1. Si–Ge bond cleavage in Si(GeH3)(OH)2-GeH3 (a cluster model of SiGe) by HF2⁻ in aqueous solution, extra explicit waters: 6, etchant: 1 M, mechanism: associative: r2SCAN-D4/SMD//B3LYP-D4 (remark: this method missed its lab check) relative Gibbs energy of the post-reaction complex (25 °C, separated reactants as zero) -81.1 kJ/mol
2. monoclinic ZrO2, Ga_Zr–Ti_Zr, charge 0, spin 1/2, about C1 symmetry, nucleus: O with 1 Ga at 1.92 Å, 1 Ti at 2.02 Å and 1 Zr at 2.13 Å, 2.49 Å from the atom with the most spin: DD-PBE0 on HSE06 geometries (remark: a lower, rearranged state exists) ¹⁷O Fermi contact term -14.1 MHz, uniaxial hyperfine constant b of the oxygen-17 nucleus (A∥ = a + 2b) -10.4 MHz, ¹⁷O NQCC 4.03 MHz, atomic spin population (Voronoi partitioning) 0.060 electrons